Computed values

Q: What does r2SCAN+rVV10 give for the reaction [C5H6N]* + Ru(tmm)(CO)3 → [C5H6N]Ru(tmm)(CO)2* + CO (Ru(tmm)(CO)3 = tricarbonyl(trimethylenemethane)ruthenium) at a full inhibitor layer of pyridine (bound by pyridine + H* → C5H6N*; 1.4 per nm²), less one molecule per cell, on amorphous TiO2 with 4.1 OH per nm² (1.46 nm² cell) (remark: an unconfirmed saddle; one patch of a glass that a learned potential made)?
A: The Bader charge of the reacting N atom at the transition state is -1.35 e, the Bader charge of the reacting Ru atom at the transition state is 0.78 e and the Bader charge of the reacting C atom at the transition state is 1.18 e.

Task: estimate the r2SCAN+rVV10 result for the reaction GaCl3(g) + H* → GaCl2* + HCl(g) (exchange with a surface group; the molecule's Cl atom bonds to the surface group's H atom, and the rest of the molecule stays on the surface) at a surface N adatom on H-covered GaN(0001)-(2×2) surface with N adatoms (1.05 nm² cell) (remark: the saddle may be that of another motion).
Answer: Bader charge of the reacting N atom at the transition state -1.54 e, Bader charge of the reacting H atom at the transition state 0.35 e, Bader charge of the reacting Ga atom at the transition state 1.54 e and Bader charge of the reacting Cl atom at the transition state -0.39 e

Q: What does r2SCAN+rVV10 give for the reaction [C6H5N]H* + Ru(EtCp)2 → [C6H5N]Ru(EtCp)* + EtCpH (Ru(EtCp)2 = bis(ethylcyclopentadienyl)ruthenium) at a full inhibitor layer of aniline (bound by aniline → C6H6N* + ½ H2; 2.0 per nm²) on clean (0001) facet of Co (1.47 nm² cell)?
A: The Bader charge of the reacting N atom at the transition state is -1.24 e, the Bader charge of the reacting H atom at the transition state is 0.24 e, the Bader charge of the reacting Ru atom at the transition state is 0.82 e and the Bader charge of the reacting C atom at the transition state is -0.13 e.

Q: What does r2SCAN+rVV10 give for the reaction N-[C3H7Cl2Si]* + MoO2Cl2 → N-MoOCl2(O[C3H7Cl2Si])* at a full inhibitor layer of trichloro(propyl)silane (bound by Si(nPr)Cl3 + H* → SiC3H7Cl2* + HCl; 2.6 per nm²) on a-Si3N4 slab terminated by NH2 (4.3 nm⁻²) and NH (4.3 nm⁻²) (1.16 nm² cell) (remark: one patch of a glass that a learned potential made; the slab has a lower form)?
A: The Bader charge of the reacting N atom at the transition state is -2.06 e, the Bader charge of the reacting Si atom at the transition state is 2.97 e, the Bader charge of the reacting Mo atom at the transition state is 2.54 e and the Bader charge of the reacting O atom at the transition state is -1.30 e.

Q: What does r2SCAN+rVV10 give for the reaction O-H* + Hf(NMe2)4 → O-Hf(NMe2)3* + HNMe2 (Hf(NMe2)4 = tetrakis(dimethylamido)hafnium) at a full inhibitor layer of 2,2,6,6-tetramethyl-3,5-heptanedione (enol) (bound by Hthd + OH* → C11H19O2* + H2O; 1.7 per nm²), less one molecule per cell, on a-HfO2 slab with 6.7 surface OH per nm² (1.19 nm² cell) (remark: one patch of a glass that a learned potential made)?
A: The Bader charge of the reacting N atom at the transition state is -1.21 e.

Task: estimate the r2SCAN+rVV10 result for the reaction Mo(MeCp)(CO)2(NO) → O* + C8H7MoNO2* (Mo(MeCp)(CO)2(NO) = dicarbonyl(methylcyclopentadienyl)(nitrosyl)molybdenum) at a full inhibitor layer of (dimethylamino)trimethylsilane (bound by SiMe3(NMe2) → SiC5H14N* + ½ H2; 2.0 per nm²) on bare Mo(110) (1.54 nm² cell) (remark: the inhibitors move aside, over an unknown barrier).
Answer: Bader charge of the reacting N atom at the transition state -1.07 e and Bader charge of the reacting O atom at the transition state -0.76 e

Q: What does r2SCAN+rVV10 give for the reaction N-H* + MoO2Cl2 → N-MoOCl2(OH)* on TiN(111) capped with a complete NH layer in place of the next N layer (0.93 nm² cell)?
A: The Bader charge of the reacting N atom at the transition state is -1.49 e, the Bader charge of the reacting H atom at the transition state is 0.61 e, the Bader charge of the reacting Mo atom at the transition state is 2.22 e and the Bader charge of the reacting O atom at the transition state is -1.12 e.

Task: estimate the r2SCAN+rVV10 result for the reaction N-H* + RuO4 → N-RuO3(OH)* on low-cristobalite SiO2(101) carrying 4.9 surface-bound NH2 species per nm² (1.63 nm² cell) (remark: the slab has a lower form; the surface is metastable, as it has a lower form).
Answer: Bader charge of the reacting N atom at the transition state -1.57 e, Bader charge of the reacting H atom at the transition state 0.59 e, Bader charge of the reacting Ru atom at the transition state 2.36 e and Bader charge of the reacting O atom at the transition state -0.88 e

Task: estimate the r2SCAN+rVV10 result for the etch step *AlF + HCl(g) → *AlF-Cl + H (on 1 N) (HCl splitting its H-Cl bond) on AlN(10-10) surface with one terminal Al-F bond per top-layer Al and one terminal N-H bond per top-layer N (0.93 nm² cell) (remark: charges from the smooth valence density).
Answer: Bader charge of the reacting N atom at the transition state -2.27 e, Bader charge of the reacting Al atom at the transition state 2.44 e, Bader charge of the reacting Cl atom at the transition state -0.51 e and Bader charge of the reacting H atom at the transition state 0.36 e

Q: What does r2SCAN+rVV10 give for the reaction aniline → NHPh* + H* (by N-H scission, on the surface's metal atoms) on O-precovered Ru(0001) (θ = 0.25 ML, hcp hollows, 2×2 structure) (1.01 nm² cell)?
A: The Bader charge of the reacting N atom at the transition state is -1.13 e and the Bader charge of the reacting H atom at the transition state is 0.07 e.

Q: What does r2SCAN+rVV10 give for the reaction [C6H6N]* + Ru(tmm)(CO)3 → [C6H6N]Ru(tmm)(CO)2* + CO (Ru(tmm)(CO)3 = tricarbonyl(trimethylenemethane)ruthenium) at a full inhibitor layer of aniline (bound by aniline + OH* → C6H6N* + H2O; 4.5 per nm²), less one molecule per cell, on amorphous Al2O3 with 7.2 OH per nm² (1.11 nm² cell) (remark: an unconfirmed saddle; one patch of a glass that a learned potential made; the slab has a lower form)?
A: The Bader charge of the reacting N atom at the transition state is -1.52 e, the Bader charge of the reacting Ru atom at the transition state is 0.83 e and the Bader charge of the reacting C atom at the transition state is 1.12 e.

Q: What does r2SCAN+rVV10 give for the reaction C6H6N* + H2 → aniline + H* at a full inhibitor layer of aniline (bound by aniline + OH* → C6H6N* + H2O; 3.9 per nm²) on a-Ta2O5 slab with 4.7 surface OH per nm² (1.27 nm² cell) (remark: one patch of a glass that a learned potential made; the slab has a lower form)?
A: The Bader charge of the reacting N atom at the transition state is -1.25 e.

Task: estimate the r2SCAN+rVV10 result for the reaction [C4H3N]H* + HfCl4 → [C4H3N]HfCl3* + HCl at a full inhibitor layer of pyrrole (bound by pyrrole → C4H4N* + ½ H2; 4.7 per nm²) on clean (110) facet of W (1.48 nm² cell).
Answer: Bader charge of the reacting N atom at the transition state -1.18 e, Bader charge of the reacting H atom at the transition state 0.12 e, Bader charge of the reacting Hf atom at the transition state 2.41 e and Bader charge of the reacting Cl atom at the transition state -0.66 e